Calculated properties

compound  space group  case  functional  remark  V/N [Å³ per atom]
Ca₂CdPBi  Cmc2₁  -2.25% uniaxial strain parallel to [100]  SevenNet-l3i5 (machine-learned potential)  doubtful: it relaxed to a cell whose proportions differ from the given one's by over 8%  27